When Ba2Ir2SO3 (Pm) is calculated with PBEsol (remark: doubtful: the cell and its end members may not have kept one structure), the enthalpy of mixing ΔH_mix from the Cmcm end members BaIrO2 and BaIrS2 is 71.53 meV atom⁻¹.